Simulation summary

We ran HSE06 on SrCa4CdSe6 [C2/m] (-3.6% biaxial strain in the (010) plane, other dimensions held) and found that its theoretical lowest direct bandgap is 3.105 eV.
We ran r2SCAN on tetragonal TaV3Pd4 [I4mm] and found that its enthalpy of formation is -0.2 eV per atom.
We ran PBEsol on tetragonal TiNi6In [P4/mmm] (using the VNi6In cell parameters) and found that its electron-phonon resistivity at 300 K is 16 micro-ohm cm.
We ran r2SCAN on hexagonal W4Ni3 [P6/mmm] and found that its volume is 13 Å³/atom.